Simulation summary

formula & symmetry & method & remark & result \\
\hline
rhombohedral lead mercury zinc sulfide (PbHg$_{3}$ZnS$_{5}$) & R3m & DFT (r2SCAN) & without LO-TO splitting & highest Γ-point phonon frequency 319 cm-1 \\
orthorhombic ordered Hg$_{0.5}$Zn$_{0.5}$S$_{0.5}$Te$_{0.5}$ & I2$_{1}$2$_{1}$2$_{1}$ & hybrid DFT (HSE06) & - & calculated band gap E$_{g}$ 1.19 eV \\